Q: What does r²SCAN give for Cu segregated to the Σ3 (112)[1-10] coherent twin STGB in body-centred cubic W (substituting for W, 8.13 solute atoms per nm²)?
A: The shortest copper-tungsten distance is 2.58 angstrom, the smallest distance between two Cu atoms is 2.74 angstrom, the Bader partial charge on the Cu solute is -0.22 e and the normal expansion relative to the clean grain boundary is -0.22 angstrom.